Simulation summary

Within PBEsol, a neutral Fr-site vacancy in Fr2LiInCl6 (Fm-3m, #225) (30-atom simulation cell, with respect to the elemental phases) is found to have an E_form of 5.50 eV.
A neutral Te-site vacancy (site 2 of 2) in Sc2Te3 (C2/m, #12) (tellurium-rich, 30 atoms/cell) was studied in HSE06 (remark: doubtful: it includes the strain energy of another functional's geometry), where its E_form equals 3.76 eV.
Within r2SCAN, a neutral Sn-site vacancy in Zr4SnPN2 (P-6m2, #187) (32-atom simulation cell, with respect to the elemental phases) is found to have an E_form of 2.10 eV.
A neutral Si-on-Ge antisite (site 1 of 3) in Ge5Si3 (P-4m2, #115) (germanium-rich, 32 atoms/cell) was studied in r2SCAN, where its E_form equals -0.04 eV.
Within PBEsol, a neutral Cd-site vacancy (site 2 of 2) in CdBiSb (P1, #1) (36-atom simulation cell, with respect to the elemental phases) is found to have an E_form of 0.44 eV.
Within r2SCAN, a neutral Y-on-In antisite in YScInAl (P4mm) (32-atom cell, from the pure elements) is found to have an E_form of 1.18 eV.
Within MS-B86bl, a neutral Ta-site vacancy (site 1 of 3) in Ta3Nb3AsP5 (Cm, #8) (36-atom simulation cell, with respect to the elemental phases) (remark: doubtful: it includes the strain energy of another functional's geometry) is found to have an E_form of 4.00 eV.
Within PBEsol, a neutral Ti-site vacancy (site 1 of 2) in Ti4Zr2C5 (R-3m, #166) (33-atom simulation cell, with respect to the elemental phases) is found to have an E_form of 4.47 eV.